When a Si dangling bond (backed by three O) near the interface of SiO2 on Si(110) (4.3 Å into the amorphous SiO2 from interface 2, total charge 0, reaction: Si-H + H′2 → Si-H′ + HH′) is calculated with HISS (remark: one path at one site in one model; the same calculation in HSE06 missed its lab check), the E_rel of the initial state (ref. charge-neutral passivated site alone and free H₂) is 0.23 eV and the ΔE of the final state (reference: passivated site alone at q = 0 and free H₂) is 0.13 eV.